Simulation summary

- amorphous multicomponent oxide with In, Ga and Zn cations in a mole ratio of 10:1:1, In atom (with a share of the trapped electrons; neighbours O at 2.19, 2.19, 2.20 and 2.24 Å; nearest metal In at 3.01 Å; 2.76 Å from the defect) at interstitial H (charge -1; as a hydroxyl; nearest metals Ga at 2.7 Å, Zn at 2.7 Å, In at 2.8 Å, In at 3.0 Å and In at 3.2 Å): HSE06 ΔSCF on r2SCAN geometries (remark: not checked against measurements; a learned potential made the glass; it may ionize in a larger cell; metals trap two of the electrons, and in HSE06 such forms are almost never as stable as charge +1; includes a lasting rearrangement of the glass; without the cell's charged background, about 0.2 eV higher per unit of positive charge) XPS chemical shift ΔEb of the In 3d level relative to its mean in the defect-free film -0.33 eV
- HCl-modified AlN(0001) (6.0 HCl adsorbed per nm², top Al initially 75% OH-capped and 25% H2O-capped), removal of one surface atom as NH3(g), 1.00 nm² surface cell: RPBE//r2SCAN+rVV10 (remark: not checked against measurements; a rebuilt layer, which a real surface needn't reach; an upper bound; the polar slab has an unscreened field; the starting surface has a lower form) removal energy of the most easily removed site found, with surface species providing any ligands 0.04 eV
- ferroelectric orthorhombic HfO2, pair made of a N-for-O substitution and a N-for-O substitution (N_{O}–N_{O}), charge +1, spin 1/2, on the O site with 3 Hf at a mean 2.10 Å and the O site with 3 Hf at a mean 2.10 Å, about C1 symmetry, nucleus: O with 4 Hf at 2.11 to 2.25 Å, 3.14 Å from the atom with the most spin: r2SCAN on HSE06 geometries (remark: the electron may be partly the host's own; in a test radical the isotropic part was over 25% off the all-electron value) Fermi contact hyperfine coupling a_iso of ¹⁷O -4.27 MHz, A_dip(¹⁷O) (A∥ = A_iso + 2A_dip) -1.63 MHz
- MgO, Zr-for-Mg substitution (Zr_{Mg}), total spin moment of 1 μB in the +1 charge state and 2 μB in the 0 charge state: HSE06 + one-dimensional multiphonon theory (remark: from an extrapolated curve; other routes probably dominate; such values missed their lab check badly, and real capture can be far faster) direct multiphonon-emission cross section for conduction-band electron capture at 300 K, q = +1 2.3e-19 cm², direct multiphonon-emission cross section for conduction-band electron capture at 150 K, q = +1 4.1e-19 cm², direct multiphonon-emission cross section for conduction-band electron capture at 450 K, q = +1 1.8e-19 cm², electron trapping coefficient at 300 K via direct multiphonon emission, trap charge state +1 prior to capture 4.5e-12 cm³/s, local Arrhenius activation energy of the electron-capture cross-section σn at about 300 K, trap charge +1 before capture -0.02 eV